{"formula": "InP (001) (clean, 2x4 mixed-dimer reconstruction)", "case": "neutral Si atom on In's site, 2.77 nm² cell", "xc": "r²SCAN+rVV10", "remark": "this method missed its lab check", "ΔE_seg from layer 6 to the surface layer, negative when the atom prefers the surface layer [eV]": -0.02, "segregation energy from the sixth atomic layer to the second atomic layer (a fourfold site next to one cation) (negative if favourable) [eV]": -0.33, "segregation energy from the sixth atomic layer to the second atomic layer (a fourfold site next to two cations) (negative if favourable) [eV]": -0.28, "segregation energy from the sixth atomic layer to the second atomic layer (a threefold site next to one cation) (negative if favourable) [eV]": -0.08, "segregation energy from layer 6 to layer 4, negative if favorable [eV]": -0.46}
{"formula": "Si(110):H", "case": "neutral Sb atom on Si's site, 1.25 nm² cell", "xc": "r²SCAN+rVV10", "remark": "this method missed its lab check", "segregation energy from the sixth atomic layer to the top atomic layer (negative if favourable) [eV]": 0.49, "segregation energy from the sixth atomic layer to the second atomic layer (negative if favourable) [eV]": 0.09, "segregation energy from the sixth atomic layer to the third atomic layer (negative if favourable) [eV]": 0.02, "segregation energy from the sixth atomic layer to the fourth atomic layer (negative if favourable) [eV]": -0.01, "segregation energy from the sixth atomic layer to the top atomic layer, with that site's H gone to the gas as ½ H2 (negative if favourable) [eV]": -1.17}
{"formula": "H/Ge(110)", "case": "neutral B atom on Ge's site, 1.36 nm² cell", "xc": "RPBE//r²SCAN+rVV10", "remark": "r2SCAN+rVV10 missed its lab check", "ΔE_seg from layer 6 to the surface layer, negative when the atom prefers the surface layer [eV]": -0.44, "E_seg(6→2), negative = favourable [eV]": -0.03, "E_seg (layer 6 → layer 3), negative if favorable [eV]": 0.00, "segregation energy from layer 6 to layer 4, negative if favorable [eV]": -0.01, "segregation energy from the sixth atomic layer to the top atomic layer, with that site's H gone to the gas as ½ H2 (negative if favourable) [eV]": 0.35}
{"formula": "clean GaN(10-10)", "case": "neutral B atom on Ga's site, 1.32 nm² cell", "xc": "HSE06-D3(BJ)//r²SCAN+rVV10", "remark": "r2SCAN+rVV10 missed its lab check", "ΔE_seg from layer 6 to the surface layer, negative when the atom prefers the surface layer [eV]": -1.93, "E_seg(6→2), negative = favourable [eV]": -0.63, "E_seg (layer 6 → layer 3), negative if favorable [eV]": -0.10, "segregation energy from layer 6 to layer 4, negative if favorable [eV]": -0.10}